Task: estimate the PET-OMAD-S (machine-learned potential) result for iridium replacing hafnium in Co2HfSi2 (cobalt hafnium silicide) [I4/mmm] (1 out of 5).
Answer: energy of substitution 3.25 eV

Task: estimate the r2SCAN+D3(BJ) result for tungsten replacing molybdenum in TaMoS3Te [P2/m] (1 out of 4).
Answer: energy of substitution 0.33 eV

Task: estimate the r²SCAN result for niobium replacing scandium in thortveitite (Sc2Si2O7) [C2/m] (1 out of 6).
Answer: energy of substitution 4.78 eV

Task: estimate the PET-MAD-S 1.6 (machine-learned potential) result for antimony replacing sulfur (next to 3 Sn) in ZrSn3S4Se4 [C2/m] (1 out of 8).
Answer: energy of substitution 1.55 eV

Q: What does optPBE-vdW give for bismuth replacing tin (next to 2 Ge and 2 Sn) in Si2GeSn [Pmm2] (1 out of 8) (remark: doubtful: it includes the strain energy of another functional's geometry)?
A: The energy of substitution is 0.82 eV.

Q: What does r2SCAN+rVV10 give for yttrium replacing scandium in CaScCuS3 (calcium scandium copper sulfide) [Cmcm] (1 out of 6)?
A: The energy of substitution is -0.44 eV.

Task: estimate the PET-OMat-S (machine-learned potential) result for lithium replacing gallium in Cu7GaSi2 (copper gallium silicide) [I4/mmm] (1 out of 5).
Answer: energy of substitution 0.12 eV

Q: What does HSE06 give for Sc substituting for Ti in TiTaWAl [F-43m] (1 in 8)?
A: The energy of substitution is 0.37 eV.

Q: What does PET-MAD-S 1.6 (machine-learned potential) give for arsenic replacing tellurium (site 2 of 4) in HgZn5Te6 (mercury zinc telluride) [R3] (1 out of 12)?
A: The energy of substitution is 1.16 eV.

Task: estimate the LDA result for potassium replacing titanium (15-fold site) in Ti5Sn3 intermetallic [P63/mcm] (1 out of 20) (remark: doubtful: it includes the strain energy of another functional's geometry).
Answer: energy of substitution 2.88 eV

Q: What does HSE06 give for selenium replacing boron in Sc2TiRh5B2 (scandium titanium rhodium boride) [P4/mbm] (1 out of 8) (remark: doubtful: it includes the strain energy of another functional's geometry)?
A: The energy of substitution is 1.78 eV.

Task: estimate the MS0 result for zirconium replacing bismuth (site 3 of 3) in Bi3InTe6 (bismuth indium telluride) [Cm] (1 out of 9) (remark: doubtful: it includes the strain energy of another functional's geometry).
Answer: energy of substitution -1.39 eV

Q: What does MACE-MPA-0 (machine-learned potential) give for bromine replacing iodine in RbSr2O6I [R-3] (1 out of 4)?
A: The energy of substitution is 4.98 eV.

Task: estimate the HSE06 result for beryllium replacing silicon in B20 NiSi [P213] (1 out of 16) (remark: doubtful: it includes the strain energy of another functional's geometry).
Answer: energy of substitution -1.31 eV

Q: What does PBEsol give for mercury replacing indium in AuAg2In intermetallic [P4/mmm] (1 out of 8)?
A: The energy of substitution is 0.29 eV.

Q: What does MACE-MPA-0+D3(BJ) (machine-learned potential) give for antimony replacing arsenic (site 1 of 4) in anorpiment (As2S3) [P-1] (1 out of 16)?
A: The energy of substitution is -0.22 eV.

Task: estimate the SOGGA result for lanthanum replacing barium in BaAu3Si (barium gold silicide) [C2/m] (1 out of 6) (remark: doubtful: it includes the strain energy of another functional's geometry).
Answer: energy of substitution -0.35 eV

Q: What does PET-MAD-S 1.6 (machine-learned potential) give for thallium replacing mercury in AgHg2GaSe4 (silver mercury gallium selenide) [I-42m] (1 out of 8)?
A: The energy of substitution is 0.10 eV.

Task: estimate the PBEsol result for silver replacing iridium (4-fold site) in Mg2TiIr5B2 (magnesium titanium iridium boride) [P4/mbm] (1 out of 20).
Answer: energy of substitution 2.07 eV

Q: What does HSE06 give for chlorine replacing fluorine (site 1 of 3) in a sheet of In3SeF7 (1 out of 21)?
A: The energy of substitution is 1.47 eV.

Task: estimate the HSE06 result for Sn substituting for In (14-fold site) in Ca4MgIn3 [R-3m] (1 in 12).
Answer: energy of substitution -0.45 eV

Q: What does SevenNet-l3i5 (machine-learned potential) give for cadmium replacing magnesium in Mg2AuAg intermetallic [Fm-3m] (1 out of 16)?
A: The energy of substitution is 0.53 eV.

Q: What does r2SCAN+SOC give for gallium replacing aluminum in La2PtAl intermetallic [R3m] (1 out of 8) (remark: doubtful: it includes the strain energy of another functional's geometry)?
A: The energy of substitution is -0.22 eV.

Task: estimate the LDA result for silver replacing tungsten in tetragonal WO3 [P4/ncc] (1 out of 8) (remark: doubtful: it includes the strain energy of another functional's geometry).
Answer: energy of substitution 13.01 eV